Calculated properties

At the LDA level, Ba-doped polar orthorhombic ZrO₂ (Pca2₁) with Ba on 6.25% of cation sites and charge-compensating vacancies on 3.12% of O sites ((001) film, equibiaxial strain 0%, one SQS realization (Zr₃₀Ba₂O₆₂), lowest unconstrained path found for polarization switching in 32 f.u.) (remark: not checked against measurements) shows a switching barrier of 22.9 meV per formula unit. At the r²SCAN+rVV10 level, GaMe3 adsorbed on Ge(110), with one H on each top Ge atom (0.74 intact molecules per nm²) shows a net Bader charge on the adsorbate of -0.04 e and a vacuum level shift on adsorption of 0.15 eV. According to HSE06, substitutional bismuth on the yttrium site in cubic yttria in Ia3̄ (on Y bonded to 6 O at 2.28 Å on average, magnetization 1 μB per cell at charge -1 and 0 μB per cell at charge -2, not the lowest-energy form at charge -1) (remark: one charge is never the lowest (negative U); such values missed their lab check) has a relaxation energy (charge -1, from the geometry of charge -2) of 1.11 eV, a Huang Rhys factor (charge -1, from the geometry of charge -2) of 45, an effective phonon energy (charge -1, along the -1/-2 configuration coordinate) of 20 meV, a relaxation energy (charge -2, from the geometry of charge -1) of 1.21 eV, a Huang Rhys factor (charge -2, from the geometry of charge -1) of 48 and an effective phonon energy (charge -2, along the -1/-2 configuration coordinate) of 21 meV. At the r²SCAN+rVV10 level, the reaction O-H* + Ti(OEt)4 → O-Ti(OEt)3* + EtOH (first ligand exchange) on hydroxylated Al₂O₃(0001) of the α phase, with 15.3 bridging OH groups per nm² (slab area 1.37 nm² per cell) shows a length of the new Ti-O bond in the product of 1.82 Å.